Calculated properties

According to transition-state theory on rev-vdW-DF2//r2SCAN+rVV10, the reaction C6H15Si* + H2O → C6H16OSi + H* at a full inhibitor layer of butyl(dimethylamino)dimethylsilane (bound by SiMe2(nBu)(NMe2) + H* → SiC6H15* + C2H7N; 2.5 per nm²) on amorphous HfO2 with 6.7×10¹⁴ OH/cm² (1.19 nm² cell, gas at 10 Pa) (remark: r2SCAN+rVV10 missed its lab check on layers' densities and losses; one patch of a glass that a learned potential made; other bonds change too; the loss may only thin the layer; the saddle may be that of another motion; with estimated vibrations) has a log10(r_net / s⁻¹) per site at 150 °C, competing reactions neglected of -2.6, a log10(r_net / s⁻¹) per site at 250 °C, competing reactions neglected of -1.8, a log10(r_net / s⁻¹) per site at 350 °C, competing reactions neglected of -1.4 and a log10(r_net / s⁻¹) per site at 450 °C, competing reactions neglected of -1.1.